DFT results

Within DFT-r2SCAN, Na₂Ti₂Sb₂O [I4/mmm, #139] is found to have an electronic density of states at the Fermi level N(EF) of 0.05 per eV per atom and an unrenormalised electronic heat capacity coefficient of 0.77 mJ/(mol K²). Within DFT-r2SCAN, Sr₆AuZn [I4/mmm, #139] is found to have an electronic density of states at the Fermi level N(EF) of 0.59 per eV per atom and an unrenormalised electronic heat capacity coefficient of 11.04 mJ/(mol K²). Within r2SCAN+rVV10, NiAs-type lanthanum monoiodide (LaI) is found to have an electronic density of states at the Fermi level N(EF) of 0.18 per eV per atom and an unrenormalised electronic heat capacity coefficient of 0.84 mJ/(mol K²). Within r2SCAN+rVV10, BaScPt [P4/nmm] is found to have an electronic density of states at the Fermi level N(EF) of 0.70 per eV per atom and an unrenormalised electronic heat capacity coefficient of 4.95 mJ/(mol K²). Within DFT-r2SCAN, Ba₃Pd₆Al₂ [Im3̄m, #229] is found to have an electronic density of states at the Fermi level N(EF) of 0.51 per eV per atom and an unrenormalised electronic heat capacity coefficient of 13.1 mJ/(mol K²). LaO (lanthanum monoxide) [Fddd, #70] was studied in r2SCAN+rVV10, where its electronic density of states at the Fermi level N(EF) equals 0.07 per eV per atom and its unrenormalised electronic heat capacity coefficient equals 0.32 mJ/(mol K²). Within DFT-r2SCAN, rock salt neptunium arsenide (NpAs) is found to have an electronic density of states at the Fermi level N(EF) of 0.13 per eV per atom and an unrenormalised electronic heat capacity coefficient of 0.62 mJ/(mol K²). Within DFT-r2SCAN, Ba₂SrAg [P4mm, #99] is found to have an electronic density of states at the Fermi level N(EF) of 0.56 per eV per atom and an unrenormalised electronic heat capacity coefficient of 5.28 mJ/(mol K²). Within DFT-r2SCAN, WMnAl [I4mm, #107] is found to have an electronic density of states at the Fermi level N(EF) of 0.40 per eV per atom, an unrenormalised electronic heat capacity coefficient of 2.82 mJ/(mol K²) and a D(EF) with spin-orbit interaction of 0.38 per eV per atom. Within DFT-r2SCAN, BaSr₂Zn [P4mm, #99] is found to have an electronic density of states at the Fermi level N(EF) of 0.70 per eV per atom and an unrenormalised electronic heat capacity coefficient of 6.64 mJ/(mol K²). Within DFT-r2SCAN, ordered Ba₀.₅Sr₁.₅Zn [P4mm, #99] is found to have an electronic density of states at the Fermi level N(EF) of 0.57 per eV per atom and an unrenormalised electronic heat capacity coefficient of 4.02 mJ/(mol K²). PuPO [Cmcm, #63] was studied in DFT-r2SCAN, where its electronic density of states at the Fermi level N(EF) equals 0.73 per eV per atom and its unrenormalised electronic heat capacity coefficient equals 5.19 mJ/(mol K²). Within r2SCAN+rVV10, CaFeSi [Cmme, #67] is found to have an electronic density of states at the Fermi level N(EF) of 0.10 per eV per atom and an unrenormalised electronic heat capacity coefficient of 0.69 mJ/(mol K²). Within DFT-r2SCAN, Ba₈NiIn₂ [C2/m, #12] is found to have an electronic density of states at the Fermi level N(EF) of 0.80 per eV per atom and an unrenormalised electronic heat capacity coefficient of 20.7 mJ/(mol K²). Within r2SCAN+rVV10, Ca₄C₃S [R3m, #160] is found to have an electronic density of states at the Fermi level N(EF) of 0.05 per eV per atom and an unrenormalised electronic heat capacity coefficient of 1.04 mJ/(mol K²). Within DFT-r2SCAN, TiPd3Zn [C2/m] is found to have an electronic density of states at the Fermi level N(EF) of 0.45 per eV per atom and an unrenormalised electronic heat capacity coefficient of 5.30 mJ/(mol K²). La₃AgO [Cmcm, #63] was studied in r2SCAN+rVV10, where its electronic density of states at the Fermi level N(EF) equals 0.63 per eV per atom and its unrenormalised electronic heat capacity coefficient equals 7.45 mJ/(mol K²). Within DFT-r2SCAN, Sr4CdZn [P4/mmm] is found to have an electronic density of states at the Fermi level N(EF) of 0.53 per eV per atom and an unrenormalised electronic heat capacity coefficient of 7.50 mJ/(mol K²). Within r2SCAN+rVV10, Sr₂Cu [Pnma, #62] is found to have an electronic density of states at the Fermi level N(EF) of 0.56 per eV per atom and an unrenormalised electronic heat capacity coefficient of 3.99 mJ/(mol K²). La4Mg3Fe [P4/mmm] was studied in DFT-r2SCAN, where its electronic density of states at the Fermi level N(EF) equals 0.82 per eV per atom and its unrenormalised electronic heat capacity coefficient equals 15.44 mJ/(mol K²). Sr₆PdN [C2/m, #12] was studied in r2SCAN+rVV10, where its electronic density of states at the Fermi level N(EF) equals 0.57 per eV per atom and its unrenormalised electronic heat capacity coefficient equals 10.80 mJ/(mol K²). Sr₄Ca₅Mg₂ [P2/m, #10] was studied in DFT-r2SCAN, where its electronic density of states at the Fermi level N(EF) equals 0.70 per eV per atom and its unrenormalised electronic heat capacity coefficient equals 18.0 mJ/(mol K²). BiCuIrO₅ [P1̄, #2] was studied in r2SCAN+U, where its electronic density of states at the Fermi level N(EF) equals 0.27 per eV per atom and its unrenormalised electronic heat capacity coefficient equals 5.04 mJ/(mol K²). Ba₂Zn₂I [R3̄m, #166] was studied in r2SCAN+rVV10, where its electronic density of states at the Fermi level N(EF) equals 0.64 per eV per atom and its unrenormalised electronic heat capacity coefficient equals 7.60 mJ/(mol K²).